Computed values

According to r2SCAN meta-GGA, Ag1 Au7 Zn2 (I4/mmm, #139) has an enthalpy of formation of -0.09 eV per atom. According to r2SCAN+rVV10, Cs3 Mo2 Rb1 S8 (P-3m1, #164) has an enthalpy of formation of -1.11 eV per atom. According to r2SCAN meta-GGA, monoclinic PrAl3(BO3)4 has an enthalpy of formation of -3.06 eV per atom. According to r2SCAN meta-GGA, Sc4MgPdAl2 (R-3m) has an enthalpy of formation of -0.49 eV per atom. At the r2SCAN+U+rVV10 level, Cr1 F4 In1 (C2/m, #12) shows an enthalpy of formation of -2.61 eV per atom. At the r2SCAN meta-GGA level, Co1 Mn1 Zn1 (P3m1, #156) shows an enthalpy of formation of -0.04 eV per atom. At the r2SCAN+rVV10 level, PtRhS4 (C2/m) shows an enthalpy of formation of -0.46 eV per atom. According to r2SCAN meta-GGA, Sr3AgIn3 (C2/m) has an enthalpy of formation of -0.48 eV per atom. According to r2SCAN meta-GGA, Ag1 Ba1 In1 Sn2 (I-4m2, #119) has an enthalpy of formation of -0.43 eV per atom. According to r2SCAN meta-GGA, Au1 Cu5 Pd4 (P4/mmm, #123) has an enthalpy of formation of -0.12 eV per atom. According to r2SCAN meta-GGA, In3 Ir1 Sc8 (P63mc, #186) has an enthalpy of formation of -0.59 eV per atom. According to r2SCAN+rVV10, Fr5 H3 I2 (C2/m, #12) has an enthalpy of formation of -0.80 eV per atom.